formula; theory; remark; result
fcc Cu(100)/tetragonal MnF2(100) interface; r2SCAN+rVV10; this method failed a lab check: work of separation; work of separation 0.736 J/m²
Fm-3m RbCl(110) on F-43m InP(110); r2SCAN+rVV10; -; "work of separation 0.305 J/m²; shortest distance across 2.57 Å; interface dipole -1.55 eV"
tetragonal InGaAs2(100) [zincblende (110)]/tetragonal RuIn3(101) interface; r2SCAN+rVV10; -; "work of separation 1.45 J/m²; shortest distance across 2.50 Å; interface dipole 0.351 eV"
rhombohedral Sr2NI(0001)/rhombohedral Al2O3(0001) interface; r2SCAN+rVV10; -; "work of separation 0.269 J/m²; shortest distance across 2.93 Å; interface dipole -1.01 eV"
orthorhombic ScSi(001)/tetragonal Ca3BN3(110) interface; r2SCAN+rVV10; this method failed a lab check: work of separation; work of separation 1.18 J/m²
Fm-3m SrTe(100) on P63/mmc MoTe2(0001); r2SCAN+rVV10; -; "work of separation 0.311 J/m²; shortest distance across 3.71 Å; interface dipole -0.186 eV"
tetragonal Sr2Nb5O9(001)/tetragonal BaHfN2(001) interface; r2SCAN+rVV10; this method failed a lab check: work of separation; work of separation 2.90 J/m²
rhombohedral ZnPdF6(0001)/tetragonal SnO2(100) interface; r2SCAN+rVV10; -; "work of separation 0.549 J/m²; shortest distance across 1.94 Å; interface dipole 2.94 eV"